Calculated properties

Task: estimate the an optimally tuned hybrid (PBE-based, with a spin-orbit correction) result for Ag4HgGe2S7 (space group Cc).
Answer: computed excess of the least direct gap over the band gap, by the optimally tuned hybrid 0.05 eV

Q: What does an optimally tuned hybrid (PBE-based, with a spin-orbit correction) give for anti-K2NiF4-type Bi₂Ca₄O?
A: The computed excess of the least direct gap over the band gap, by the optimally tuned hybrid is 0.34 eV.

Task: estimate the an optimally tuned hybrid (PBE-based, with a spin-orbit correction) result for anti-Ruddlesden-Popper Ca₄OSb₂ (space group I4/mmm).
Answer: computed excess of the least direct gap over the band gap, by the optimally tuned hybrid 0.31 eV

Q: What does an optimally tuned hybrid (PBE-based, with a spin-orbit correction) give for orthorhombic GaP₃Sr₃ (space group Cmce)?
A: The computed excess of the least direct gap over the band gap, by the optimally tuned hybrid is 0.00 eV.

Task: estimate the an optimally tuned hybrid (PBE-based, with a spin-orbit correction) result for rock-salt magnesium selenide.
Answer: computed excess of the least direct gap over the band gap, by the optimally tuned hybrid 0.97 eV

Task: estimate the an optimally tuned hybrid (PBE-based, with a spin-orbit correction) result for orthorhombic LTON (space group I2₁2₁2₁).
Answer: computed excess of the least direct gap over the band gap, by the optimally tuned hybrid 0.04 eV

Q: What does an optimally tuned hybrid (PBE-based, with a spin-orbit correction) give for trigonal K₄O₁₂Zr₅ (space group P-3m1)?
A: The computed excess of the least direct gap over the band gap, by the optimally tuned hybrid is 0.00 eV.

Task: estimate the an optimally tuned hybrid (PBE-based, with a spin-orbit correction) result for beta-NaFeO2-type zinc germanium dinitride.
Answer: computed excess of the least direct gap over the band gap, by the optimally tuned hybrid 0.00 eV